{"compound": "MgTe", "space_group": "F-43m", "system": "(110) surface", "method": "r2SCAN", "surface energy [J/m²]": 0.38}
{"compound": "In4GaAs5", "space_group": "I-4", "system": "(211) surface", "method": "r²SCAN+rVV10", "surface energy [J/m²]": 0.87}
{"compound": "Ca2Ir", "space_group": "Fm-3m", "system": "(211) surface", "method": "r²SCAN+rVV10", "surface energy [J/m²]": 0.95}
{"compound": "Pd12RuFe3", "space_group": "P4/mmm, tetragonal", "system": "(110)-oriented surface", "method": "r2SCAN", "surface energy [J/m²]": 1.86}
{"compound": "W3Te2Se4", "space_group": "Cm", "system": "(001) surface", "method": "r²SCAN+rVV10", "surface energy [J/m²]": 0.18}
{"compound": "V3Pb4KO12", "space_group": "P-3, trigonal", "system": "(0001)-oriented surface", "method": "r2SCAN", "surface energy [J/m²]": 0.26}
{"compound": "SnGeTeS", "space_group": "P63mc", "system": "(0001) surface", "method": "r2SCAN", "surface energy [J/m²]": 0.06}
{"compound": "Sc3KO5", "space_group": "P21/m, monoclinic", "system": "(100)-oriented surface", "method": "r²SCAN+rVV10", "surface energy [J/m²]": 0.82}